Calculated properties

Calculations on zirconium interstitial in hydrogenated silicon nitride glass (SiN:H), 20 at.% hydrogen (charge: 0, configurational average over supercells) with DD-PBE0 on r2SCAN geometries (remark: not checked against measurements; the glass is a bond-switching model; a lower path may be missing; a saddle is unconfirmed; the guest binds to a flaw of the glass in some cells) yield a diffusion barrier for 10 Å of travel starting at the global-minimum site of 5.25 eV. With DD-PBE0 on r2SCAN geometries, we obtain for interstitial Rh in amorphous MgAl2O4 (charge: 0, configurational average over supercells) (remark: not checked against measurements; a learned potential made the glass; a lower path may be missing) a diffusion barrier for 10 Å of travel starting at the global-minimum site of 2.20 eV. Calculations on an extra Mg atom in amorphous La2Si2O7 (charge +2, mean over cells) with r2SCAN (remark: not checked against measurements; a learned potential made the glass; a lower path may be missing; the glass settles at the lowest site, which raises the barrier) yield a diffusion barrier for 10 Å of travel starting at the global-minimum site of 2.86 eV. With r2SCAN, we obtain for interstitial Ir in amorphous LaAlO3 (charge: +1, configurational average over supercells) (remark: not checked against measurements; a learned potential made the glass; an electronic state is unsure; a saddle is unconfirmed) a diffusion barrier for 10 Å of travel starting at the global-minimum site of 3.23 eV. With r2SCAN, we obtain for an extra Co atom in organosilicate glass (SiCOH) with CH2 as a quarter of its bridges (charge: 0, configurational average over supercells) (remark: not checked against measurements; the glass is a bond-switching model; an electronic state is unsure) a diffusion barrier for 10 Å of travel starting at the global-minimum site of 1.95 eV. Calculations on amorphous SiBCN with 8% H and one added Ir atom (charge: 0, configurational average over supercells) with HSE06 on r2SCAN geometries (remark: not checked against measurements; the glass is a bond-switching model; the guest binds to a flaw of the glass in some cells; charge or spin leaves the guest in some cells; may be too low, as a lower state was found; a lower path may be missing) yield a diffusion barrier for 10 Å of travel starting at the global-minimum site of 5.08 eV. Calculations on interstitial Na in Si-rich a-SiN:H (13 at.% H) (charge: 0, configurational average over supercells) with PBEsol on r2SCAN geometries (remark: not checked against measurements; the glass is a bond-switching model; charge or spin leaves the guest in some cells; a lower path may be missing) yield a diffusion barrier for 10 Å of travel starting at the global-minimum site of 2.13 eV. With HSE06 on r2SCAN geometries, we obtain for an interstitial Mo solute atom in hydrogenated amorphous silicon carbonitride SiCN:H (21% H) (charge: +1, configurational average over supercells) (remark: not checked against measurements; the glass is a bond-switching model; an electronic state is unsure; the guest binds to a flaw of the glass in some cells; charge or spin leaves the guest in some cells) a diffusion barrier for 10 Å of travel starting at the global-minimum site of 4.42 eV. With r2SCAN, we obtain for interstitial Ir in amorphous La2Hf2O7 (charge: 0, configurational average over supercells) (remark: not checked against measurements; a learned potential made the glass) a diffusion barrier for 10 Å of travel starting at the global-minimum site of 2.15 eV. With r2SCAN+rVV10 on r2SCAN geometries, we obtain for interstitial Ni in amorphous MgSiO3 (charge: +1, configurational average over supercells) (remark: not checked against measurements; a learned potential made the glass) a diffusion barrier for 10 Å of travel starting at the global-minimum site of 1.93 eV. Calculations on interstitial Ir in amorphous Zn2SiO4 (charge: 0, configurational average over supercells) with PBEsol on r2SCAN geometries (remark: not checked against measurements; a learned potential made the glass; charge or spin leaves the guest in some cells) yield a diffusion barrier for 10 Å of travel starting at the global-minimum site of 2.73 eV. Calculations on interstitial Pt in amorphous InGaZnO4 (charge: +2, configurational average over supercells) with HSE06 on r2SCAN geometries (remark: not checked against measurements; a learned potential made the glass) yield a diffusion barrier for 10 Å of travel starting at the global-minimum site of 3.32 eV. With DD-PBE0 on r2SCAN geometries, we obtain for an extra Zn atom in amorphous Si2N2O (charge 0, mean over cells) (remark: not checked against measurements; a learned potential made the glass; the guest binds to a flaw of the glass in some cells; the glass settles at the lowest site, which raises the barrier) a diffusion barrier for 10 Å of travel starting at the global-minimum site of 3.06 eV. Calculations on interstitial Ti in amorphous La2O3 (charge: +4, configurational average over supercells) with DD-PBE0 on r2SCAN geometries (remark: not checked against measurements; a learned potential made the glass; a saddle is unconfirmed; a lower path may be missing; the glass settles at the lowest site, which raises the barrier) yield a diffusion barrier for 10 Å of travel starting at the global-minimum site of 8.56 eV. Calculations on one additional Ir atom in a low-density amorphous SiO2 network (charge: 0, configurational average over supercells) with HSE06 on r2SCAN geometries (remark: not checked against measurements; the glass is a bond-switching model) yield a diffusion barrier for 10 Å of travel starting at the global-minimum site of 2.39 eV. With r2SCAN+rVV10 on r2SCAN geometries, we obtain for interstitial Na in amorphous HfO2 (charge: +1, configurational average over supercells) (remark: not checked against measurements; a learned potential made the glass; a lower path may be missing) a diffusion barrier for 10 Å of travel starting at the global-minimum site of 2.75 eV.